[r2SCAN ΔSCF on r2SCAN+rVV10 geometries] (001)-oriented monoclinic HfO2 after surface hydroxylation (7.6 × 10¹⁴ OH/cm² in bridging sites), surface Hf atom (bonded to 6 O, and to Cl of the adsorbate; 1.2 Å below the adsorbate-free surface's top heavy atom) beside intact adsorbed Cl2, coverage 0.95 per nm² (remark: its lab check passed, but had no case like this; its calibration, in a metal, may not carry over; less sure for a transition metal in a compound): core-level Hf 4f7/2 binding energy (from the vacuum level of the adsorbate-free surface, calibrated to one measured line) = 21.46 eV